First-principles data

PBE0 run on cubic AlGa₃P₄ [P4̄3m] finished: calculated smallest valence-to-conduction band gap at the same k-point = 2.926 eV
HSE06 hybrid DFT run on tetragonal CdZnO₂ [P4̄m2], sheared by +4.5% between the [110] and [001] axes finished: calculated smallest valence-to-conduction band gap at the same k-point = 1.473 eV
rev-vdW-DF2 run on trigonal GeBi₂Sb₂Te₇ [P3̄m1] finished: unit-cell parameter a = 4.351 Å, unit-cell edge length c = 23.91 Å, calculated density = 6.893 g/cm^3, average distance from each atom to its closest neighbor = 3.060 Å, shortest Ge nearest-neighbour distance = 3.017 Å, distance from Ge to its farthest first-shell neighbor = 3.017 Å
DFT (PBEsol) run on orthorhombic LaScO₃ finished: energy difference ΔE with respect to the I4/mcm phase = -52.66 meV atom⁻¹
DFT (PBE) run on rhombohedral CoNi₂TeO₆ [R3], sheared by +1.5% between the [112̄0] and [0001] axes finished: average distance from each atom to its closest neighbor = 2.007 Å, shortest Ni nearest-neighbour distance = 2.029 Å, distance from Ni to its farthest first-shell neighbor = 2.145 Å
DFT (PBEsol) run on CaGa2 [P6/mmm] finished: unit-cell parameter a = 4.329 Å, unit-cell edge length c = 3.937 Å, calculated density = 4.665 g/cm^3, average distance from each atom to its closest neighbor = 2.727 Å [experiment: a = 4.31, c = 4.31 Å (AlB2 type)]
revPBE run on AuScF4 [R-3m] finished: heat of formation = -2.47 eV atom⁻¹
DFT (PBEsol) run on monoclinic SiGe₂N₄ [P2₁/m] finished: V/N = 11.7 Å³ per atom